DFT results

With HSE, we obtain for the (010) face of Ti5NbIr6 (space group No. 71) (thickness t = 10.5 Å) a D(E) averaged from about 0.2 eV below to about 0.2 eV above E_F of 0.397 states/eV per atom.

Calculations on monoclinic In2Ge2O7 with HSE yield a theoretical largest gap near E_F of 3.871 eV and a theoretical energy gap between occupied and unoccupied states of 3.871 eV. When it is measured, the band gap is 4.43 eV.

With HSE, we obtain for the neutral point defect V_{P} in InAl3N3P (space group No. 6) (32 atoms/cell) a theoretical largest gap near E_F of 1.791 eV and a theoretical energy gap between occupied and unoccupied states of 0.000 eV.

Calculations on the (010) face of MgTiO3 (space group No. 2) (thickness t = 9.7 Å) with r²SCAN yield an electron affinity (EA) of 3.80 eV.

Calculations on a (010)-cut slab of Cu3GeO4 (approximately 11 Å thick, indexed in the unit cell of the ordered structure) with r²SCAN yield a net magnetic moment μ of 0.12 Bohr magnetons per atom.

Calculations on the point defect Ni_{Au} in CuAuO2 (space group No. 98) (substituted fraction x = 1/8) with r²SCAN yield a D(E) averaged from about 0.4 eV below to about 0.4 eV above E_F of 0.483 states/eV per atom.

Calculations on Zr substituting for Am in RbAmCO5 (space group P63/mmc) (16.7% Zr) with r²SCAN (remark: doubtful) yield a D(E) averaged from about 0.4 eV below to about 0.4 eV above E_F of 0.203 states/eV per atom and a spin polarization around the Fermi energy of 97.65 %.

Calculations on the (10-10) face of RhZn2Al6 (space group No. 189) (thickness t = 18.4 Å) with HSE03 yield a D(E) averaged from about 0.2 eV below to about 0.2 eV above E_F of 0.304 states/eV per atom.

With r²SCAN, we obtain for the point defect Au_{Pd} (site 1 of 3) in ordered LaPd2As1.5P0.5 (space group No. 115) (substituted fraction x = 1/16) a D(E) averaged from about 0.4 eV below to about 0.4 eV above E_F of 0.348 states/eV per atom.

Calculations on the point defect Pb_{Ta} in Ta2NbIn2Se6 (space group No. 5) (substituted fraction x = 1/6) with r²SCAN yield a D(E) averaged from about 0.4 eV below to about 0.4 eV above E_F of 0.254 states/eV per atom.

Calculations on the neutral point defect O_{i} in Ga5N4As (space group No. 160) (30 atoms/cell) with HSE yield a D(E) averaged from about 0.4 eV below to about 0.4 eV above E_F of 0.022 states/eV per atom.

With GGA-PBEsol, we obtain for Ge substituting for Al in Li5AlS4 (space group P21/m) (1 in 4) a total magnetic moment per cell of 1 μ_B and a largest atomic spin magnetic moment of 0.190 μ_B.

Calculations on the (11-20) face of ordered In0.5Al0.5As (space group No. 156) (thickness t = 12.4 Å) with DFT-LDA yield an electron affinity (EA) of 4.11 eV.

With rVV10, we obtain for a freestanding sheet of monoclinic VTe2 (space group No. 12) (layer count 2) (remark: doubtful) a D(E) averaged from about 0.2 eV below to about 0.2 eV above E_F of 0.715 states/eV per atom, a spin polarization around the Fermi energy of -10.91 % and a largest atomic spin magnetic moment of 0.926 μ_B.

Calculations on K2CuIrH6 (space group P-3m1) with r²SCAN+D3(BJ) yield a heat of formation of -0.35 eV/atom.

With rVV10, we obtain for a freestanding sheet of W3S4Te2 (space group No. 8) (layer count 2) (remark: doubtful) an electron affinity (EA) of 3.33 eV.

With r²SCAN+rVV10, we obtain for the neutral point defect Se_{Cr} (next to 3 S and 3 Se) in ordered CrS1.5Se0.5 (space group No. 156) (24 atoms/cell) (remark: doubtful) an avg. 1NN radial relaxation around the defect (+ outward, − inward) of 0.215 Å and a maximum host-atom displacement of 0.288 Å.

With HSE12s, we obtain for the (110) surface of zinc-blende InP (space group F-43m) (6.2 Å film) a theoretical direct band gap of 1.662 eV. Experiment gives bulk InP (sphalerite, F-43m) a band gap of 1.35 eV (at Γ).

Calculations on Zr substituting for Ti in CaTiSb2 (space group R-3m) (1 in 7) with BEEF-vdW (remark: doubtful: it includes the strain energy of another functional's geometry) yield a substitution energy of -0.56 eV.

With rVV10, we obtain for the point defect Br_{S} (site 3 of 7) in TaW3S7Te (space group No. 1) (substituted fraction x = 1/14) a substitution energy of 0.24 eV.

With r²SCAN, we obtain for a neutral Mn vacancy in MnCu3Al4 (space group P4/mmm) (32-atom cell) an avg. 1NN radial relaxation around the defect (+ outward, − inward) of -0.083 Å and a maximum host-atom displacement of 0.113 Å.

Calculations on Ca2Ag (space group No. 62) with r²SCAN yield a unit cell dimension a of 6.201 Å, a cell length b of 4.394 Å, a lattice parameter c of 14.61 Å, a theoretical density of 3.138 g/cm3, an average nearest-neighbor distance ⟨d_NN⟩ of 3.010 Å and a shortest nearest-neighbor distance of 2.822 Å.

Calculations on VSiO3 (space group No. 15) with HSE03 (remark: not the ground state) yield a theoretical electronic band gap of 2.11 eV.

Calculations on the (11-20) surface of LaAu2ZnGa2 (space group P-3m1) (8.7 Å film) with HSE yield a D(E) averaged from about 0.2 eV below to about 0.2 eV above E_F of 0.510 states/eV per atom.

Calculations on the neutral point defect As_{Ni} in SrNi2As2O8 (space group No. 148) (52-atom cell, chemical potentials of the pure elements) with SOGGA (remark: doubtful: it includes the strain energy of another functional's geometry) yield a ΔE_f of 1.33 eV.

Calculations on Al substituting for Ge in SrAgCuGe2 (space group I-4m2) (25% Al) with GGA-PBEsol yield a D(E) averaged from about 0.4 eV below to about 0.4 eV above E_F of 0.342 states/eV per atom.

Calculations on the (100) face of CaZn2GaAl (space group No. 119) (thickness t = 10.1 Å) with r²SCAN yield an average nearest-neighbor distance ⟨d_NN⟩ of 2.640 Å, a slab thickness between the outermost nuclei of 8.428 Å and a shortest nearest-neighbor distance of 2.444 Å.

Calculations on the neutral point defect S_{Sn} in Pb3SnS4 (space group No. 2) (32-atom cell, chemical potentials of the pure elements) with r²SCAN (remark: doubtful) yield a ΔE_f of 1.33 eV.

With PET-OMAD-S (machine-learned potential), we obtain for Si substituting for C in Ag2CO3 (space group P21/m) (1 in 6) a substitution energy of -2.98 eV.

Calculations on Pd2AgZn6 (space group No. 189) with r²SCAN+SOC yield a D(E) averaged from about 0.2 eV below to about 0.2 eV above E_F of 0.277 states/eV per atom.

Calculations on Co substituting for Cu (site 3 of 6) in AgCu2 (space group Cm) (1 in 24) with vdW-DF2 (remark: doubtful: it includes the strain energy of another functional's geometry) yield a substitution energy of 0.56 eV.

Calculations on the (010) face of MgInBr3 (space group No. 62) (thickness t = 5.9 Å) with HSEsol yield an ionization potential of 6.82 eV.